ordered LaAl0.25Ga0.75 (Cm, no. 8), biaxially strained by +1% in the (001) plane
functional: DFT (PBEsol)
volume: 27.2 Å³/atom

Cd2Mg2STe3 (Pmm2, no. 25)
functional: DFT (PBEsol)
mean electron mass: 0.13 m_e

In2N4SnZn (I-4, no. 82)
functional: mBJ
hole mass (harmonic mean over directions): 0.272 m_e

SbSc (P6_3/mmc, no. 194), P = 0.5 GPa
functional: hybrid DFT (HSE06)
computed band gap: 0.00 eV

CsAgSi2 (P42/mmc)
functional: DFT (r2SCAN)
highest zone-centre vibration of the computed cell: 710.2 cm⁻¹

AgInS4Sn (I-4, no. 82)
functional: DFT (LDA)
bulk modulus: 37 GPa

HgAsP (P3m1)
functional: vdW-DF3-opt2
remark: doubtful: it includes the strain energy of another functional's geometry
energy of formation: 0.07 eV/atom

Be7CdS5Se3 (P3m1, no. 156), +1.5% (0001) biaxial strain, out-of-plane dimension fixed
functional: SevenNet-0 (machine-learned potential)
energy relative to the unstrained cell: 3.715 meV/atom
mean in-plane stress, positive in tension: 2.290 GPa

HfMgPd2 (Fm-3m, no. 225), biaxially strained by +1% in the (111) plane
functional: DFT (r2SCAN)
lowest optical phonon at the zone centre (negative if imaginary): 94.31 cm⁻¹

Cu2Ga2SSe3 (C2, no. 5)
functional: r²SCAN+D3(BJ)-ATM
hole mass (harmonic mean over directions): 0.288 m_e
energy of mixing from CuGaSe2 and CuGaS2 in the I-42d structure: 3.794 meV/atom

MnO3Zr (R-3, no. 148)
functional: hybrid DFT (HSE06)
lowest optical phonon at the zone centre (negative if imaginary): 143.2 cm⁻¹

RaS2 (C2/c, no. 15), biaxially strained by +0.8% in the (001) plane
functional: hybrid DFT (HSE06)
lattice constant a: 9.575 Å
lattice constant b: 4.949 Å
lattice constant c: 9.288 Å
density: 4.974 g/cm³
mean distance to the nearest neighbour: 2.492 Å
shortest distance from S to its first shell of neighbours: 2.107 Å